Task: estimate the HSE06+D3(BJ) result for an O dangling bond (backed by two Hf) near the interface of amorphous HfO2 on monolayer WSe2 (1.5 Å into the amorphous HfO2 from interface 1, total charge 0, reaction: O-H + H′2 → O-H′ + HH′) (remark: one path at one site in one model; HSE06 and r2SCAN have different tops; not checked against measurements).
Answer: activation barrier in the forward direction 1.98 eV and reverse energy barrier 1.91 eV

Task: estimate the r2SCAN-D4/SMD//B3LYP-D4 result for the aqueous oxidation of the Si-Si bond of Si(NH2)3-SiH3 (a cluster model of silicon-rich nitride) by H2O2 (extra explicit H2O: 3, etchant: 1 mol/L, reaction type: multistep oxidation) (remark: this method missed its lab check).
Answer: overall free-energy barrier ΔG‡ (25 °C, largest climb from the reactants or any earlier minimum) 39.0 kJ/mol and log10 of the Eyring rate constant per bond (s⁻¹) at 25 °C and 1 M etchant 6.0

Q: What does r2SCAN+rVV10 give for a loss peak (mostly the symmetric N-H stretch of hydrogen-bonded NH2 bonded to Hf and Si) in the infrared difference spectrum (after less before, reacting groups only, field normal to the surface, 20 cm-1 line width) of the step N-H* + N-HfCl3* → (N)2HfCl2* + HCl (earlier: HfCl4 binds at N-H and loses Cl as HCl) on β-Si₃N₄(0001) functionalized with NH₂ at 6.0/nm² and NH at 6.0/nm² (simulation cell of 1.5 nm²) (remark: not checked against measurements; the product may have lower forms)?
A: The infrared (IR) absorption intensity lost per simulation cell, as for one line of the same height is 12 km/mol.

Task: estimate the ωB97M-V/SMD//B3LYP-D4 result for the breaking of the Ga-O bond by H₃PO₄(aq) in gallium silicate modeled as the cluster Ga(OH)₂(H₂O)-OSi(OH)₃ (3 additional explicit water molecules, 1 M etchant, pathway in which the metal first binds the incoming group) (remark: this method missed its lab check; includes the metal's uptake of water; the metal may hold too few waters; forms with a further bridge, which can be much lower, were left out).
Answer: ΔG of the reactant complex vs. separated reactants (25 °C) -25.2 kJ/mol, free energy of intermediate 1 (bond not yet cleaved, new ligand other than water bound to the metal) at 25 °C with respect to the separated reactants -0.5 kJ/mol, G(TS2) − G(separated reactants) for H transfer at 25 °C 2.0 kJ/mol, Gibbs free energy change at 25 °C from the separated reactants to the second intermediate, with the bond intact and a new non-water ligand on the metal center -42.7 kJ/mol, G_rel of intermediate 3 (bond intact, new non-H2O ligand on metal, zero at separated reactants, 25 °C) -23.2 kJ/mol and ΔG(isolated reactants → Ga–O cleavage TS4) at 25 °C -12.1 kJ/mol

Task: estimate the DD-PBE0 on HSE06 geometries result for N on O's site next to a vacancy of O in hexagonal La2O3 (P-3m1) (charge 0, spin 1/2, on the O site with 6 La at a mean 2.73 Å and the O site with 4 La at a mean 2.39 Å, about Cs symmetry, nucleus: La with 6 O at 2.30 to 2.71 Å, 3.91 Å from the atom with the most spin, mean of 2 alike) (remark: the isotropic part lacks core polarization).
Answer: ¹³⁹La isotropic hyperfine coupling constant 139 MHz and ¹³⁹La dipolar hyperfine term A_dip (A∥ = A_iso + 2A_dip) 23.2 MHz

Task: estimate the rev-vdW-DF2 result for the band of the O-H stretch of hydrogen-bonded OH bonded to Si (the lower in wavenumber of 2 such; one mode per cell) at the reacting site after the step O-H* + SiMe3(NC4H8) → O-SiMe2(NC4H8)* + CH4 on α-cristobalite SiO₂(101) with a single-silanol density of 4.9 nm⁻² (simulation cell of 1.6 nm²) (remark: such values missed their lab check in r2SCAN+rVV10; the product may have lower forms).
Answer: wave number (harmonic) 2181 1/cm

Task: estimate the rev-vdW-DF2 result for F/Rh(100) (F at 1.7 at./nm², strongest binding site).
Answer: greatest distance moved by a host atom 0.08 Å and energy penalty for host lattice deformation 0.06 eV

Q: What does r2SCAN meta-GGA give for an In atom (bonded to 5 O; 2.87 Å from the defect) at an O vacancy holding two H (charge +2; as one H on metal and a hydroxyl; the missing O was bonded to 4 In; nearest metals In at 2.1 Å, In at 2.3 Å, In at 2.5 Å, In at 2.6 Å and Ga at 3.3 Å) in amorphous 4:1:1 indium-gallium-zinc oxide (remark: not checked against measurements; a learned potential made the glass; without the cell's charged background, about 0.2 eV higher per unit of positive charge; with the core hole its sign may differ)?
A: The initial-state In 1s core-level binding energy shift relative to the In average in the defect-free film is 0.16 eV and the In 1s BE shift (initial state only, same atom, defective minus pristine) is 0.59 eV.

Task: estimate the optB88-vdW//rev-vdW-DF2 result for CpH adsorbed on Al/Cu-terminated θ-CuAl2(101) (remark: the same calculation in rev-vdW-DF2 missed its lab check on binding energies).
Answer: Gibbs adsorption energy within the harmonic approximation at 200 °C and 10 Pa 0.68 eV, Gibbs adsorption energy within the harmonic approximation at 300 °C and 10 Pa 0.95 eV and Gibbs adsorption energy within the harmonic approximation at 400 °C and 10 Pa 1.23 eV

Task: estimate the r2SCAN+rVV10//rev-vdW-DF2 result for Ni(C₂H₅)Cl adspecies on the Al termination of NiAl(100) (remark: the same calculation in rev-vdW-DF2 missed its lab check).
Answer: energy of formation from Ni(s), CH₄(g), HCl(g) and H₂(g) -1.65 eV

Q: What does r2SCAN meta-GGA give for an intact Si–O bond near the interface of amorphous SiO₂ on a β-Ga₂O₃(-201) substrate (1.7 Å into the amorphous SiO2 from interface 1, total charge 0, reaction: Si-O + HF → Si-F + H-O) (remark: one path at one site in one model; the bonds that change differ from those named; an end point may not be fully relaxed; the reactants have a lower arrangement; not checked against measurements)?
A: The total-energy change from initial to final state is -1.04 eV.

Q: What does transition-state theory with Eckart tunneling on ωB97M-V//ωB97X-D3(BJ) give for the protonolysis reaction Ga(C₂H₅)₃(g) + PH₃(g) → Ga(C₂H₅)₂(PH₂)(g) + C₂H₆(g) (remark: this method missed its lab check on rates)?
A: The log10 of the ratio of reaction rate to collision rate at 100 °C in the high-pressure limit is -19.0, the log10 of the ratio of reaction rate to collision rate at 200 °C in the high-pressure limit is -16.1, the log10 of the ratio of reaction rate to collision rate at 300 °C in the high-pressure limit is -14.0 and the log10 of the ratio of reaction rate to collision rate at 400 °C in the high-pressure limit is -12.5.

Q: What does harmonic transition-state theory on optB88-vdW//rev-vdW-DF2 give for the reaction Ru(tmm)(CO)3* → Ru(tmm)(CO)2* + CO* on Al-terminated RuAl(100) precovered with 3.1 CH3CH(CH2)CH3 per nm² (1.61 nm² cell, tmm: trimethylenemethane) (remark: the same calculation in rev-vdW-DF2 missed its lab check on clean surfaces' barriers; any barrier to entering the layer is left out; may be too fast, as any rise to the separated fragments isn't counted)?
A: The log10 of the reactive sticking coefficient at 300 °C, neglecting site blocking by the layer is -0.5.

Q: What does HSE06 ΔSCF on r2SCAN geometries give for the complex formed by an As vacancy defect and a H interstitial in AlAs (charge -2, atom: Al with 1 H at 1.84 Å, 2 Al at 2.66 to 2.67 Å and 3 As at 2.67 to 2.92 Å, part of the defect) (remark: such values missed their lab check, which had only other elements; one k-point can split like atoms by about 0.3 eV)?
A: The Al 2p core-level binding energy shift from the defect-free crystal is -1.05 eV.

Q: What does r2SCAN meta-GGA give for a regular Si-O bond near the interface of SiO2 on the polar faces of Al0.25Ga0.75N (1.4 Å into the amorphous SiO2 from interface 2, the N face, (000-1), of Al0.25Ga0.75N against SiO2, total charge 0, reaction: Si-O + H2 → Si-H + H-O) (remark: one path at one site in one model; the bonds that change differ from those named; the reactants have a lower arrangement; not checked against measurements)?
A: The activation barrier in the forward direction is 2.93 eV.

Task: estimate the HSE06 hybrid DFT result for a Si vacancy near the interface of SiO2 on Si0.75Ge0.25(110) strained to Si (8.7 Å into the Si0.75Ge0.25 from interface 1, at a site bonded to 3 Ge + 1 Si) (remark: one site in one model; shallow levels aren't counted).
Answer: thermodynamically stable charge state for EF at the Si₀.₇₅Ge₀.₂₅ valence band maximum 0.00 e and q (EF at Si₀.₇₅Ge₀.₂₅ CBM) -2 e